## ThCu2Sb2 (P-3m1)
r2SCAN meta-GGA results
theoretical E_gap: 0.0 eV

## LiAuGe (F-43m)
DFT (PBE) results
total magnetic moment per atom: 0.0 μB/atom

## Cs2ZrAsF3 (P3m1)
r2SCAN meta-GGA results
total magnetic moment per atom: 0.0 μB/atom

## K2Se5 (Cmcm)
r2SCAN+rVV10 results
total magnetic moment per atom: 0.0 μB/atom

## Cs2HgO2 (I4/mmm)
G0W0 from r2SCAN (with r2SCAN's spin-orbit coupling added) results
minimum vertical band gap from one-shot GW with spin-orbit coupling: 4.19 eV
theoretical G₀W₀+SOC gap difference Eg(direct) − Eg(fundamental): 0.09 eV

## Rb2Br3ClF2 (R3m)
r2SCAN meta-GGA results
cell volume per atom: 36 Å^3/atom

## Ti3N (P-31m)
r2SCAN meta-GGA results
total magnetic moment per atom: 0.0 μB/atom

## BaPd3Pt2 (P6/mmm)
DFT (PBEsol) results
cell volume per atom: 19 Å^3/atom

## Hg3AsSe4Br (P63mc)
r2SCAN+rVV10 results
ΔEf: -0.3 eV per atom

## SrAuZn (Pnma)
r2SCAN+rVV10, from the optical spectrum results
intraband plasma energy ħω_p: 4.55 eV

## CaBeAs2 (P4/nmm)
r2SCAN+rVV10 results
ΔEf: -0.8 eV per atom

## K2TeS2 (Cmc21)
r2SCAN+rVV10 results
remark: without LO-TO splitting
highest Γ-point phonon frequency: 338 cm^-1